DFT results

Within r²SCAN, MgNi11 (C2/m) is found to have a V_zz(Mg) of -0.11 ×10²¹ V/m², a Mg-site field-gradient asymmetry parameter of 0.24, a magnitude of the Mg quadrupole coupling constant of 0.524 MHz and a Mg NQR frequency ν_NQR (highest line) of 0.156 MHz.

Within r²SCAN, monoclinic Dy5S7 (C2/m) is found to have a 5d-projected electron count per Dy site in the occupied bands of 1.9, a 3p-projected electron count per S site in the occupied bands of 4.7 and an occupied S 3p band center relative to the Fermi level of -4.44 eV.

Within r²SCAN+U, monoclinic Sr5Fe4WO15 (C2/m) is found to have a V_zz(W) of -2.77 ×10²¹ V/m² and a W-site field-gradient asymmetry parameter of 0.18.

orthorhombic PaTeClO6 (Imma) was studied in r²SCAN, where its 5p-projected electron count per Te site in the occupied bands equals 1.2, its DOS-weighted average of E − E_VBM over occupied Te 5p states equals -5.65 eV, its 3p-projected electron count per Cl site in the occupied bands equals 4.7, its DOS-weighted average of E − E_VBM over occupied Cl 3p states equals -2.21 eV, its 2p-projected electron count per O site in the occupied bands equals 4.7 and its DOS-weighted average of E − E_VBM over occupied O 2p states equals -2.66 eV.